Calculated properties

According to r2SCAN, Zn2SnO4 (P4122) with 6.25% of the Zn sites occupied by Al (1.5×10²¹ cm⁻³) (neutral dopants in a periodic cell, adjacent to 6 O, pure-host r2SCAN lattice, point group 2 at the site) (remark: not checked against measurements) has an eigenstrain along the c axis of 0.153 %, a relative linear expansion perpendicular to c expected on cell optimization of -0.097 %, a (Δa/a)/N_dopant of -0.09 Å^3 and a computed ΔEg from dopant-induced strain only of -0.004 eV.
According to r2SCAN, the P-4m2 phase of Si3Ge with lead substituted for 1.04% of its silicon atoms (3.8×10²⁰ dopants per cm³) (long-range-ordered alloy, q = 0 dopant with periodic images, nearest neighbors 2 Si and 2 Ge, r2SCAN lattice of the undoped host, site point group mm2) (remark: not checked against measurements; another form is close in energy, and other methods may prefer it) has an eigenstrain along the c axis of 0.192 %, a relative linear expansion perpendicular to c expected on cell optimization of 0.191 %, a (Δa/a)/N_dopant of 5.09 Å^3 and a computed ΔEg from dopant-induced strain only of 0.013 eV.
At the r2SCAN level, the P-4m2 phase of Si3Ge with zinc substituted for 2.08% of its silicon atoms (7.5×10²⁰ dopants per cm³) (long-range-ordered alloy, q = 0 dopant with periodic images, nearest neighbors 2 Si and 2 Ge, r2SCAN lattice of the undoped host, site point group mm2) (remark: not checked against measurements; another form is close in energy, and other methods may prefer it) shows an eigenstrain along the c axis of 0.143 %, a relative linear expansion perpendicular to c expected on cell optimization of -0.005 %, a (Δa/a)/N_dopant of 0.59 Å^3 and a computed ΔEg from dopant-induced strain only of -0.004 eV.